First-principles data

| compound | symmetry | case | theory | result |
|---|---|---|---|---|
| tetragonal Ba2CuNbO6 | I4/mmm, no. 139 | no spin | r2SCAN meta-GGA | calculated density 6.44 g/cm^3; cohesive energy 5.66 eV atom⁻¹; total DOS at the Fermi energy 0.119 per eV per atom |
| hexagonal Na2MgSn | P63/mmc, no. 194 | - | r²SCAN+rVV10 | magnetic moment 0.00 μ_B/atom |
| tetragonal BaCaSn | P4/nmm, no. 129 | - | r2SCAN meta-GGA | magnetic moment 0.00 μ_B/atom |
| Li7Pr2C | C2/m | - | r²SCAN+rVV10 | mean atomic volume 22.6 A^3/atom |